With r2SCAN+rVV10, we obtain for rhombohedral BaLa3Sb3 (No. 161) a bulk modulus of 47 GPa.

Calculations on TaMoC (C2/m) with DFT (r2SCAN) yield a bulk modulus of 272 GPa.